monoclinic IrBa6Te2I3 (No. 12)
functional: HSE06
largest sphere-integrated Ir moment magnitude: 0.16 μ_B

Ba2YWO6 (R-3m)
functional: HSE06
largest sphere-integrated W moment magnitude: 0.41 μ_B

cubic NbNiBa2O6 (No. 225)
functional: HSE06
largest sphere-integrated Ni moment magnitude: 1.35 μ_B

AgZn2WO6 (P21/c)
functional: HSE06
largest sphere-integrated Ag moment magnitude: 0.47 μ_B

tetragonal CoSr2BaO5 (No. 140)
functional: HSE06
largest sphere-integrated Co moment magnitude: 3.04 μ_B
largest sphere-integrated O moment magnitude: 0.37 μ_B

monoclinic PuCeLi2Cl8 (No. 10)
functional: HSE06
largest sphere-integrated Pu moment magnitude: 4.70 μ_B
largest sphere-integrated Ce moment magnitude: 0.98 μ_B

rhombohedral WSb3P6O24 (No. 146)
functional: HSE06
largest sphere-integrated Sb moment magnitude: 0.17 μ_B

triclinic AuSe4S2Br2 (No. 2)
functional: HSE06
largest sphere-integrated Au moment magnitude: 0.33 μ_B
largest sphere-integrated Br moment magnitude: 0.13 μ_B